Calculated properties

AlWMn2 (space group P4/mmm, no. 123) was studied in r2SCAN, where its net magnetization equals 0.00 μB per atom.
Within r2SCAN+rVV10, IrNiBa2 (space group R3m, no. 160) is found to have a number of electrons per f.u. not assigned to any atom of 0.03.
Within r2SCAN+U, Cr3SbP6O24 (space group P1, no. 1) is found to have a stiffness coefficient c44 of 54.7 GPa, a stiffness coefficient c55 of 40.1 GPa, a stiffness coefficient c66 of 59.3 GPa, a stiffness coefficient c14 of -6.0 GPa, a stiffness coefficient c15 of -2.1 GPa and a stiffness coefficient c16 of 2.5 GPa.
PuYKCl6 (space group P-31c, no. 163) was studied in r2SCAN+rVV10, where its net magnetization equals 0.67 μB per atom.
Ti4C2AsSe (space group P-6m2) was studied in r2SCAN, where its plasma energy ħω_p equals 3.32 eV, its rms electron group velocity at EF equals 3.72 ×10⁵ m/s, its bulk resistivity × electron mean free path equals 17.3 ×10⁻¹⁶ Ω m², its minimum plasma frequency equals 2.83 eV, its ωp,max equals 3.54 eV and its ρλ product along the best axis equals 14.8 ×10⁻¹⁶ Ω m².
Within r2SCAN, Ti2PbO5 (space group Pmmn, no. 59) is found to have a linear pressure coefficient of Eg of -141 meV/GPa, a calculated band-gap deformation potential dE_g/d ln V of 4.13 eV, a calculated aV (lowest direct gap) of 3.47 eV and a bulk modulus B of 29.3 GPa.
LiRhF6 (space group R-3) was studied in r2SCAN shifted to the HSE06 gap, where its calculated absorption onset energy minus bandgap equals 0.07 eV, its energy at which direct absorption first reaches 10 per micrometre equals 2.04 eV and its ideal solar conversion efficiency of a 0.5 micron thick PV cell without phonon-assisted absorption equals 11.3 %.
Within r2SCAN, Y2ZnGa9 (space group P4/mmm) is found to have a plasma energy ħω_p of 5.25 eV, an rms electron group velocity at EF of 8.41 ×10⁵ m/s, a bulk resistivity × electron mean free path of 16.3 ×10⁻¹⁶ Ω m², a minimum plasma frequency of 4.33 eV, an ωp,max of 5.65 eV and a ρλ product along the best axis of 14.7 ×10⁻¹⁶ Ω m².
Nb7P4 (space group C2/m) was studied in r2SCAN, where its stiffness coefficient c44 equals 125 GPa, its stiffness coefficient c55 equals 115 GPa, its stiffness coefficient c66 equals 129 GPa, its stiffness coefficient c15 equals -0.5 GPa, its stiffness coefficient c25 equals 4.7 GPa and its stiffness coefficient c35 equals 8.7 GPa.
Ag2BaSe2 (space group Pnma, no. 62) was studied in r2SCAN+rVV10, where its occupation n_4d per Ag atom equals 9.8, its normalized first moment of the occupied Ag 4d projected density of states about the VBM equals -4.03 eV, its occupation n_5p per Ba atom equals 6.0, its normalized first moment of the occupied Ba 5p projected density of states about the VBM equals -13.31 eV, its occupation n_4p per Se atom equals 5.1 and its normalized first moment of the occupied Se 4p projected density of states about the VBM equals -2.71 eV.
IrZr2Si (space group Amm2, no. 38) was studied in r2SCAN, where its orbital-resolved DOS at EF for Zr 4d (eV⁻¹ per Zr atom) equals 0.88, its orbital-resolved DOS at EF for Ir 5d (eV⁻¹ per Ir atom) equals 0.45 and its orbital-resolved DOS at EF for Si 3p (eV⁻¹ per Si atom) equals 0.21.
Within r2SCAN+rVV10, Si2C2H3Cl5 (space group P-1) is found to have an electron effective mass of 1.10 m0.
Within r2SCAN+U, Ti4CO5 (space group C2/m, no. 12) is found to have a mean net atomic charge of Ti from Bader analysis of 2.09 e, a mean net atomic charge of C from Bader analysis of -1.94 e and a mean net atomic charge of O from Bader analysis of -1.28 e.
CoNi14As (space group Amm2) was studied in r2SCAN, where its magnitude of the As quadrupole coupling constant equals 7.18 MHz and its position of the highest-frequency peak in the arsenic NQR spectrum equals 3.80 MHz.
In2S3 (space group I41md) was studied in r2SCAN+rVV10, where its mean net atomic charge of In from Bader analysis equals 1.31 e and its mean net atomic charge of S from Bader analysis equals -0.87 e.
Within r2SCAN, wadeite-type TiRb2Si3O9 is found to have an in-plane (ab) hole effective mass of 6.7 m0 and a hole effective mass along c of 2.6 m0.